SCAN gives hexagonal MoNbSe4 in P-6m2, no. 187 a D(E) averaged from about 0.4 eV below to about 0.4 eV above EF of 0.375 states/eV per atom.
r²SCAN predicts that orthorhombic Pt3Ge2 in Cmcm, no. 63 has a D(E) averaged from about 0.4 eV below to about 0.4 eV above EF of 0.363 states/eV per atom.
PBE predicts that tetragonal ordered Ta0.5Nb0.5Ru in P4/mmm, no. 123 has a D(E) averaged from about 0.4 eV below to about 0.4 eV above EF of 0.837 states/eV per atom.
SCAN gives rhombohedral ordered Sn0.5Ge0.25Si0.25 in R3m, no. 160 a D(E) averaged from about 0.4 eV below to about 0.4 eV above EF of 0.181 states/eV per atom.
r²SCAN gives a neutral Ti vacancy in TiCrC2 in R-3m (28-atom cell) a D(E) averaged from about 0.4 eV below to about 0.4 eV above EF of 0.469 states/eV per atom.
PBEsol gives a neutral Cl vacancy defect in rhombohedral Pd3In2PCl in R3m, no. 160 (periodic cell with 28 atoms) a D(E) averaged from about 0.4 eV below to about 0.4 eV above EF of 0.435 states/eV per atom.
PBEsol predicts that trigonal Pt2Ga3 in P-3m1, no. 164 has a D(E) averaged from about 0.4 eV below to about 0.4 eV above EF of 0.224 states/eV per atom.
PBE gives Fe substituting for V in V2AlO4 in I41/amd (1 in 8) a D(E) averaged from about 0.4 eV below to about 0.4 eV above EF of 0.397 states/eV per atom, a spin polarization ratio near the Fermi energy of -15.64 %, a net spin magnetization integrated over the cell of 1.25 μ_B and a maximum local spin moment of 3.254 μ_B.
PBE gives Be3La2As4 in P-6m2 a D(E) averaged from about 0.4 eV below to about 0.4 eV above EF of 0.209 states/eV per atom.
PBEsol predicts that Mn replacing Ti in orthorhombic ordered Zr0.5Ti0.5H in Pmmm, no. 47 (1 in every 8 substituted) has a D(E) averaged from about 0.4 eV below to about 0.4 eV above EF of 0.593 states/eV per atom, a spin polarization ratio near the Fermi energy of -2.22 %, a net spin magnetization integrated over the cell of 3.137 μ_B and a maximum local spin moment of 2.423 μ_B.
LDA predicts that rhombohedral CoNiSi4 in R-3m, no. 166 has a D(E) averaged from about 0.4 eV below to about 0.4 eV above EF of 0.189 states/eV per atom.
PBE+D3 gives a neutral Ge vacancy defect (next to 4 Sn) in monoclinic ordered Sn0.5Ge0.5 in P21/m, no. 11 (periodic cell with 24 atoms) a D(E) averaged from about 0.4 eV below to about 0.4 eV above EF of 0.259 states/eV per atom.
PBE predicts that a neutral B vacancy defect in orthorhombic nickel monoboride in Cmcm, no. 63 (periodic cell with 24 atoms) has a D(E) averaged from about 0.4 eV below to about 0.4 eV above EF of 0.366 states/eV per atom.
rev-vdW-DF2 predicts that α-titanium(III) chloride in R-3, no. 148 has a D(E) averaged from about 0.4 eV below to about 0.4 eV above EF of 0.636 states/eV per atom, a spin polarization ratio near the Fermi energy of 88.69 % and a maximum local spin moment of 0.834 μ_B.
PBEsol predicts that the (11-20) surface of breithauptite (NiSb) in P63/mmc (3.9 Å film) has a D(E) averaged from about 0.4 eV below to about 0.4 eV above EF of 0.503 states/eV per atom.
vdW-DF-cx gives cubic ThNi2 in Fd-3m, no. 227 a D(E) averaged from about 0.4 eV below to about 0.4 eV above EF of 1.031 states/eV per atom.
AM05 predicts that Nb replacing Zr in tetragonal Zr2N in P42/mnm, no. 136 (dopant: Nb, 12.5%) has a D(E) averaged from about 0.4 eV below to about 0.4 eV above EF of 0.466 states/eV per atom.
LDA gives trigonal ZrPtSSe3 in P3m1, no. 156 a D(E) averaged from about 0.4 eV below to about 0.4 eV above EF of 0.162 states/eV per atom.
LDA predicts that a neutral Si vacancy defect in cubic Si4Ge3C in P-43m, no. 215 (periodic cell with 32 atoms) has a D(E) averaged from about 0.4 eV below to about 0.4 eV above EF of 0.245 states/eV per atom.
PBEsol predicts that Au replacing Cu in monoclinic lithium cuprate in C2/m, no. 12 (1 in every 5 substituted) (remark: doubtful) has a D(E) averaged from about 0.4 eV below to about 0.4 eV above EF of 0.375 states/eV per atom.
PBE gives trigonal CoNiCu in P3m1, no. 156 a D(E) averaged from about 0.4 eV below to about 0.4 eV above EF of 1.099 states/eV per atom, a spin polarization ratio near the Fermi energy of -65.35 % and a maximum local spin moment of 1.654 μ_B.
r²SCAN+rVV10 gives monoclinic Cu7Zn in P2/m, no. 10 a D(E) averaged from about 0.4 eV below to about 0.4 eV above EF of 0.294 states/eV per atom.
PBE predicts that a neutral Sn vacancy defect in hexagonal ordered Sn0.25Si0.75 in P-6m2, no. 187 (periodic cell with 32 atoms) has a D(E) averaged from about 0.4 eV below to about 0.4 eV above EF of 0.175 states/eV per atom.
rev-vdW-DF2 gives a neutral Se vacancy defect (next to 3 Hf) in trigonal HfTiSe2Te2 in P3m1, no. 156 (periodic cell with 24 atoms) a D(E) averaged from about 0.4 eV below to about 0.4 eV above EF of 0.453 states/eV per atom.
PBEsol predicts that NiRu3Si8 in Pm-3m (remark: doubtful) has a D(E) averaged from about 0.4 eV below to about 0.4 eV above EF of 0.490 states/eV per atom.
vdW-DF2 gives a neutral Pt vacancy defect (next to 3 Se and 3 Te) in trigonal Pt3Se4Te2 in P-3m1, no. 164 (periodic cell with 36 atoms) a D(E) averaged from about 0.4 eV below to about 0.4 eV above EF of 0.363 states/eV per atom.
rSCAN predicts that F replacing B in tetragonal Ti2ReB2 in P4/mbm, no. 127 (dopant: F, 25%) has a D(E) averaged from about 0.4 eV below to about 0.4 eV above EF of 0.270 states/eV per atom.
GFN1-xTB (tight binding) gives SnSi5C3Ge3 in P1 a D(E) averaged from about 0.4 eV below to about 0.4 eV above EF of 0.209 states/eV per atom.
PBEsol gives Na replacing Sr in trigonal BaSrGa3Al in P3m1, no. 156 (1 in every 4 substituted) a D(E) averaged from about 0.4 eV below to about 0.4 eV above EF of 0.573 states/eV per atom.
LDA predicts that Pd replacing Pt in tetragonal RuPt in P4/mmm, no. 123 (doped with 25% palladium and biaxially strained by -1.6% in the (001) plane) has a D(E) averaged from about 0.4 eV below to about 0.4 eV above EF of 1.329 states/eV per atom.
PBE+D3(BJ) predicts that trigonal HfNbS4 in P-3m1, no. 164 has a D(E) averaged from about 0.4 eV below to about 0.4 eV above EF of 0.340 states/eV per atom.
PW91 predicts that orthorhombic Y2Hf2Zr3Ti in Fmm2, no. 42 has a D(E) averaged from about 0.4 eV below to about 0.4 eV above EF of 1.175 states/eV per atom.